Calculated properties

HSE06 gives the Ca_Si defect in ordered Ge0.25Si0.75 (P-4m2) (ordered alloy, Wyckoff position 2g with 2 Si and 2 Ge neighbors at an average distance of 2.38 Å) (remark: this charge state isn't settled) a nearest-neighbour Ca–Si distance, charge state +1 of 2.79 Å, a magnitude of the Ca displacement from its lattice site for defect charge +1 of 0.97 Å, a nearest-neighbour Ca–Si distance, charge state 0 of 2.83 Å, a magnitude of the Ca displacement from its lattice site for defect charge 0 of 0.98 Å, a nearest-neighbour Ca–Si distance, charge state -1 of 2.84 Å and a magnitude of the Ca displacement from its lattice site for defect charge -1 of 0.92 Å.

r2SCAN gives Ca on C's site in 3C-SiC (F-43m) a nearest-neighbour Ca–Si distance, charge state +1 of 2.44 Å, a magnitude of the Ca displacement from its lattice site for defect charge +1 of 0.94 Å, a nearest-neighbour Ca–Si distance, charge state 0 of 2.45 Å and a magnitude of the Ca displacement from its lattice site for defect charge 0 of 0.93 Å.